{"compound": "SrY2Si3O10", "space_group": "P-1, triclinic", "system": "single Sr ↔ Y site swap, charge: 0", "method": "DFT-r2SCAN", "site-exchange energy for two neighboring atoms [eV]": 0.73}
{"compound": "CsKZrS3", "space_group": "C2/c, monoclinic", "system": "V_S defect, Wyckoff site 4e at 0, 0.79, 0.25, growth conditions giving the lowest defect formation energy", "method": "r²SCAN+rVV10 with HSE06 band edges", "remark": "further charges may be stable", "defect formation energy with EF halfway between the VBM and CBM [eV]": 0.34}
{"compound": "monoclinic hafnium dioxide", "system": "Zr_Hf–Al_Hf pair", "method": "DFT-HSE06", "remark": "the host may rearrange around Al_Hf–Zr_Hf(+1); the host may rearrange around Al_Hf(+1)", "E_bind for Fermi level at the host's own trapped hole's level (positive means attraction) [eV]": 0.02}
{"compound": "bixbyite indium sesquioxide", "system": "C_O defect", "method": "PBE0", "remark": "C_O(+6) may not be converged; the host may rearrange around C_O(+4)", "trap level Et − Ev (6+/4+) [eV]": 1.72}
{"compound": "ordered Bi2Te1.5Se1.5", "space_group": "Cm, monoclinic", "method": "DFT-HSE06", "theoretical Eg (monolayer) [eV]": 1.32}
{"compound": "CaSi(BO3)2", "space_group": "R-3", "system": "Ho on Ca's site, in the growth that favours it most", "method": "r²SCAN with HSE06 band edges", "defect formation energy of the +1 charge state for EF at the valence band edge [eV]": -3.73, "defect formation energy of the 0 charge state for EF at the valence band edge [eV]": 2.97, "defect formation energy of the -1 charge state for EF at the valence band edge [eV]": 9.75, "defect formation energy of the -2 charge state for EF at the valence band edge [eV]": 16.99, "defect formation energy of the -3 charge state for EF at the valence band edge [eV]": 24.39}
{"compound": "C20H14N2O8", "space_group": "P-1, triclinic", "system": "V_H defect, on the 2i (0.38, 0.3, 0.01) site", "method": "r²SCAN+rVV10 with HSE06 band edges", "remark": "further charges may be stable", "trap level Et − Ev (0/-) [eV]": 1.49, "trap depth Ec − Et (0/-) [eV]": 0.80}
{"compound": "monoclinic zirconium oxide", "system": "diffusion of interstitial Zn, 2+ charge state", "method": "DFT-r2SCAN", "remark": "this method missed its lab check", "migration barrier in the (1 0 0) plane [eV]": 2.11}